Computed values

Compound	Symmetry	System	Functional	Remark	Result
formation of cyclo[C(CHCH₃)CHCHCHCH]* and H* from adsorbed C5H4Et on Rh(211)	-	-	r2SCAN+rVV10//rev-vdW-DF2	the same calculation in rev-vdW-DF2 missed its lab check; the slab's lower magnetic state isn't used	forward activation barrier from the adsorbed reactant 0.31 eV
4H-SiC	P63mc	vacancy of Si next to interstitial H, 4H polytype, charge 0, spin 3/2, on the hexagonal site of Si, about C3v symmetry, nucleus: H with 1 C at 1.11 Å, part of the defect, 2.54 Å from the atom with the most spin	PBEsol on HSE06 geometries	a state with opposed spins is lower; not HSE06's ground state	¹H Fermi contact coupling 6.48 MHz; electron–nuclear dipolar coupling A_dip of ¹H (A∥ = A_iso + 2A_dip) 2.43 MHz; net spin within the atom's Voronoi cell 0.092 electrons
the gas-phase addition OsO4 + H2 → OsO2(OH)2	-	-	PBE0-D3(BJ)//ωB97X-D3(BJ)	not checked against measurements	molar reaction enthalpy ΔrH at T = 298 K -128.5 kJ/mol
SiH2(NEt2)2 adsorbed on bare W(110)	-	coverage 0.67 per nm², intact	r2SCAN+rVV10	this method missed its lab check; at best metastable, as a reacted form is lower in r2SCAN+rVV10	adsorption energy, negative when adsorption is favourable -4.03 eV
F⁻ attack on a Si(OH)₃-NHCH₃ cluster representing SiCN with Si–N bond rupture in aqueous medium	-	3 additional explicit water molecules, 1 M etchant, associative mechanism	r2SCAN-D4/SMD//B3LYP-D4	this method missed its lab check; ωB97M-V's Si-N barriers are far below those from measured etch rates	activation free energy at 25 °C (largest rise from the reactants or any earlier minimum) 35.3 kJ/mol; log10(k_Eyring/s⁻¹) per bond at 25 °C with 1 mol/L etchant 6.6
amorphous InGaZnO₄ cooled from the melt at 270 K/ps	-	Ga atom (bonded to 5 O at 1.89 to 1.99 Å), undefected host, quenched structure no. 6	HSE06 on r2SCAN geometries	such values missed their lab check; a learned potential made the glass; the sign means little, as η is near 1	⁷¹Ga QCC (C_Q) -11.6 MHz
GdScO₃ perovskite	-	(001) film, -2% epitaxial strain, P21/m structure, pseudocubic cell with a ≤ b	PBEsol	the same calculation in r2SCAN+rVV10 missed its lab check; r2SCAN+rVV10 missed a lab check of how strain shifts anatase's soft mode	wavenumber of the soft transverse optical phonon polarised along a 171 1/cm; soft phonon frequency for polarization along b 77 1/cm; soft-mode frequency ωs in the c direction 91 1/cm; fraction of the a-axis ionic permittivity due to the soft mode 0.21; fractional soft-mode contribution to ε_ion along b 0.13; Δε_soft/ε_ion along c 0.13
amorphous mixed oxide of indium, gallium and zinc in the atomic proportions 4:1:1	-	In atom (bonded to 5 O; to 4 O without the defect; 3.70 Å from the defect) at an O vacancy holding two H (charge 0; as two H on metals; the missing O was bonded to 4 In; nearest metals In at 2.2 Å, In at 2.2 Å, In at 2.2 Å, In at 2.3 Å and In at 3.7 Å)	HSE06 on r2SCAN geometries	such values missed their lab check, which had only other elements; a learned potential made the glass; includes a lasting rearrangement of the glass	¹¹⁵In NQCC (C_Q) 230 MHz